Simulation summary

1. diamond (C), F_{C}, charge -1, spin 1, about C3v symmetry: PBEsol on HSE06 geometries (remark: such values missed their lab check; not corrected for spin contamination) ZFS parameter D (spin-spin only) 2708 MHz, magnitude of the transverse zero-field splitting from dipolar spin-spin coupling alone 0.00 MHz
2. 4H-SiC, Ti_{Si}-v_{Si}, 4H polytype, charge -2, spin 1, on the hexagonal site of Si and the quasi-cubic site of Si, about Cs symmetry: r2SCAN on HSE06 geometries (remark: such values missed their lab check; not corrected for spin contamination; values under 150 MHz may be the supercell's) ZFS parameter D (spin-spin only) 2066 MHz, magnitude of the transverse zero-field splitting from dipolar spin-spin coupling alone 19 MHz